Computed values

Calculations on MoRe<sub>2</sub>Te<sub>4</sub> (space group P1) with r2SCAN+rVV10 yield an E<sub>f</sub> of -0.2 eV per atom. With r2SCAN, we obtain for Sc<sub>3</sub>NiGe<sub>2</sub> (space group Pnma) an E<sub>f</sub> of -0.8 eV per atom. With r2SCAN+rVV10, we obtain for CsHgHfTe<sub>3</sub> (space group P-1) an E<sub>f</sub> of -0.9 eV per atom. Calculations on AuNb<sub>4</sub>Te<sub>8</sub> (space group R-3m) with r2SCAN+rVV10 yield an E<sub>f</sub> of -0.4 eV per atom. With r2SCAN, we obtain for Sc3Ni4 (space group R-3) an E<sub>f</sub> of -0.4 eV per atom. With r2SCAN+rVV10, we obtain for Y3In3TiS8 (space group R-3m) an E<sub>f</sub> of -1.6 eV per atom. Calculations on CuAu6In (space group Amm2) with r2SCAN yield an E<sub>f</sub> of -0.1 eV per atom. Calculations on C<sub>14</sub>H<sub>10</sub>Cl<sub>4</sub>Fe<sub>2</sub>N<sub>8</sub> (space group P2<sub>1</sub>/c) with r2SCAN+rVV10 yield an E<sub>f</sub> of -0.2 eV per atom. With r2SCAN+rVV10, we obtain for C<sub>10</sub>H<sub>16</sub>Ga<sub>2</sub> (space group P2<sub>1</sub>/c) an E<sub>f</sub> of 0.0 eV per atom. With r2SCAN, we obtain for Ag2NiTi2S6 (space group P-31m) an E<sub>f</sub> of -0.9 eV per atom. Calculations on MgPd<sub>7</sub>Sb<sub>2</sub> (space group I4/mmm) with r2SCAN yield an E<sub>f</sub> of -0.5 eV per atom. With r2SCAN, we obtain for Ra2CaWO6 (space group Fm-3m) an E<sub>f</sub> of -3.0 eV per atom. Calculations on Pd15GaBi4 (space group P4/mmm) with r2SCAN yield an E<sub>f</sub> of -0.3 eV per atom. With r2SCAN+rVV10, we obtain for RbHg<sub>2</sub>AlSe<sub>4</sub> (space group I222) an E<sub>f</sub> of -0.8 eV per atom. With r2SCAN, we obtain for Zr<sub>2</sub>CrIr<sub>2</sub>CuAl<sub>2</sub> (space group P-4m2) an E<sub>f</sub> of -0.7 eV per atom. Calculations on Nb6TeSe2 (space group C2/m) with r2SCAN+rVV10 yield an E<sub>f</sub> of -0.5 eV per atom. With r2SCAN, we obtain for VMoB<sub>4</sub> (space group Immm) an E<sub>f</sub> of -0.5 eV per atom. Calculations on Zr<sub>5</sub>Co<sub>2</sub>Ge (space group I4/mcm) with r2SCAN yield an E<sub>f</sub> of -0.3 eV per atom. With r2SCAN, we obtain for Sr<sub>2</sub>MgPd<sub>2</sub> (space group C2/m) an E<sub>f</sub> of -0.6 eV per atom. With r2SCAN, we obtain for Rh<sub>2</sub>TiGa (space group Fm-3m) an E<sub>f</sub> of -0.9 eV per atom. With r2SCAN, we obtain for TaW<sub>4</sub> (space group I4/m) an E<sub>f</sub> of -0.1 eV per atom. With r2SCAN+rVV10, we obtain for K<sub>4</sub>Np<sub>3</sub>PuS<sub>8</sub> (space group R-3m) an E<sub>f</sub> of -2.0 eV per atom. With r2SCAN, we obtain for CdZnO<sub>2</sub> (space group Cmc2<sub>1</sub>) an E<sub>f</sub> of -1.4 eV per atom. With r2SCAN, we obtain for BaSrZrO<sub>4</sub> (space group I4mm) an E<sub>f</sub> of -3.4 eV per atom.